Calculated properties

With rev-vdW-DF2, we obtain for the band of the skeletal bend at CH bonded to two C and Hf (the lower in wavenumber of 2 such; 2 modes per cell) at the reacting site after the step O-Hf(C5H5)(NMe2)2* → O-HfH(C5H5)(NMe2)* + MeN=CH2 (earlier: HfCp(NMe2)3 binds at O-H and loses NMe2 as HNMe2) on hydroxylated α-cristobalite SiO₂(101) (single silanols, 4.9 OH/nm²) (1.6 nm² cell) (remark: such values missed their lab check in r2SCAN+rVV10; the product may have lower forms) an intensity-weighted average harmonic wavenumber of 607 cm-1. Calculations on B on a lattice site next to Ga on a lattice site (B_Si–Ga_Si) in elemental silicon (Si) (charge 0, C3v symmetry, local vibrational mode: the only one, 2-fold degenerate) with DFT (r2SCAN) (remark: the structure may be metastable in r2SCAN; the ground state's spin is unsure; the structure changed as it relaxed; a nearby empty level may soften the modes too much) yield a mode frequency (harmonic) of 647 cm-1 and a harmonic vibrational frequency (64-site supercell, single k-point) of 649 cm-1.